Calculated properties

Hf1 In1 O56 Sc15 Si15 [C2]
functional: r²SCAN
energy of formation: -3.31 eV per atom